{"formula": "Ge1 In2 N4 Zn1", "sg": "I-42m", "xc": "r2SCAN", "remark": "without LO-TO splitting", "highest zone-center phonon frequency [cm-1]": 698}
{"formula": "C1 N1 V1 W1", "sg": "P3m1", "case": "+1.6% uniaxial strain along [11-20]", "xc": "PBEsol+DMFT", "largest lasting moment of a d shell in the paramagnet [μB]": 0.098, "largest instantaneous moment of a d shell [μB]": 1.732, "mass enhancement of the quasiparticles": 1.189}
{"formula": "W-Mo-Rh-Cu compound WMoRhCu", "sg": "Pmmm", "xc": "WC", "density of states within about 0.2 eV of the Fermi level [states/eV per atom]": 0.952, "mean Fermi velocity [10⁵ m/s]": 3.563}
{"formula": "Ag-Al compound Ag3Al5", "sg": "Cmm2", "xc": "r2SCAN", "electron-phonon coupling constant λ": 0.432, "electrons' mean free path at 300 K [nm]": 11.71}
{"formula": "Cs4GaBr5", "sg": "I4", "xc": "PBEsol", "elastic constant C33 [GPa]": 27.49, "elastic constant C44 [GPa]": 2.67, "Poisson's ratio (Hill average)": 0.304, "longitudinal speed of sound in a polycrystal [km/s]": 2.227, "transverse speed of sound in a polycrystal [km/s]": 1.182, "elastic Debye temperature [K]": 112.2}
{"formula": "Li2TiCrS4 (lithium titanium chromium sulfide)", "sg": "P2/m", "xc": "HSE06", "net magnetic moment [μB/atom]": 0.50}
{"formula": "Au2AgSb2Sn", "sg": "P-4m2", "xc": "PBEsol", "resistivity times mean free path, ρλ (along c) [10⁻¹⁶ Ω m²]": 14.28}
{"formula": "HfMoN2 (hafnium molybdenum nitride)", "sg": "P-6", "xc": "PET-OMAD-S (machine-learned potential)", "lowest optical phonon at the zone centre (negative if imaginary) [cm⁻¹]": 135.4}
{"formula": "ordered Zn0.25Cd0.75Te", "sg": "R3m", "xc": "PBEsol", "lowest optical phonon at the zone centre (negative if imaginary) [cm⁻¹]": 24.39}
{"formula": "Cd2SiO4", "sg": "I4/mmm", "xc": "MACE-MPA-0 (machine-learned potential)", "lowest optical phonon at the zone centre (negative if imaginary) [cm⁻¹]": 96.78}
{"formula": "Pd-Au-In compound PdAuIn", "sg": "Imma", "case": "on the lattice of NiAuIn", "xc": "PBEsol", "mean distance to the nearest neighbour [Å]": 2.610, "mean distance from the Pd site to its 10 nearest neighbours [Å]": 2.639}
{"formula": "Zr2V2CN", "sg": "P2/m", "xc": "r2SCAN+D3(BJ)", "density of states within about 0.2 eV of the Fermi level [states/eV per atom]": 0.559, "shear modulus (Hill average) [GPa]": 99.63, "Young's modulus (Hill average) [GPa]": 253.5, "Poisson's ratio (Hill average)": 0.272, "longitudinal speed of sound in a polycrystal [km/s]": 7.052, "transverse speed of sound in a polycrystal [km/s]": 3.944}